First-principles data

With GGA-PBEsol, we obtain for Lu₂O₂Te (#11) a compression modulus of 93 GPa. Calculations on KMo₈O₃₂Pb₇ (#81) with HSE yield a calculated band gap of 0.00 eV. Calculations on Mn3Co3Ga2 (Pmmm) with r²SCAN yield a volumetric mass density of 7.82 g/cc, an energy relative to competing phases of 41 meV/atom, a cohesive energy of the solid of 3.90 eV/atom and a N(E_F) of 0.53 per eV per atom. Calculations on ordered GaSb₀.₅As₀.₅ (#26) with r2SCAN+rVV10 yield a formation energy per atom of -0.29 eV/atom.